Computed values

Crystal & Space group & Theory & Volume by a learned potential, on a structure that it relaxed and DFT didn't [Å³ per atom] & Formation energy by a learned potential, on a structure that it relaxed and DFT didn't [eV per atom] & Energy above rivals by a learned potential, on a structure that it relaxed and DFT didn't [meV per atom] \\
\hline
ReRuSi2 & Fm-3m & a learned potential, on a structure that the potential relaxed and DFT didn't & 12.68 & -0.343 & 141 \\
Y2MgZr & R-3m & a learned potential, on a structure that the potential relaxed and DFT didn't & 27.55 & 0.076 & 135 \\
tetragonal Li₂MgZr₃Se₆ & I4₁/amd & a learned potential, on a structure that the potential relaxed and DFT didn't & 19.53 & -1.440 & 119 \\
tetragonal Pd₂In₈As₉ & I4̄m2 & a learned potential, on a structure that the potential relaxed and DFT didn't & 26.08 & -0.261 & 115 \\
monoclinic Bi₂Hg₂TaO₄F₄ & P2₁/c & a learned potential, on a structure that the potential relaxed and DFT didn't & 14.78 & -1.968 & 63 \\
NaCo3FeGe6Te6 & R-3 & a learned potential, on a structure that the potential relaxed and DFT didn't & 19.70 & -0.226 & 71 \\
rhombohedral RuRh₃AgP₁₂ & R3̄ & a learned potential, on a structure that the potential relaxed and DFT didn't & 15.08 & -0.528 & 69 \\
tetragonal Nb₂Zn & I4/mmm & a learned potential, on a structure that the potential relaxed and DFT didn't & 16.69 & 0.043 & 141 \\
cubic LiSb₂ & Fm3̄m & a learned potential, on a structure that the potential relaxed and DFT didn't & 23.45 & -0.181 & 152 \\
trigonal Li₄YTe₄ & P3̄m1 & a learned potential, on a structure that the potential relaxed and DFT didn't & 25.22 & -1.185 & 107 \\
hexagonal Ti₄AlC₃ & P6₃/mmc & a learned potential, on a structure that the potential relaxed and DFT didn't & 11.95 & -0.800 & 36 \\
tetragonal Sc₃ZnH₆ & P4/mmm & a learned potential, on a structure that the potential relaxed and DFT didn't & 9.27 & -0.433 & 209 \\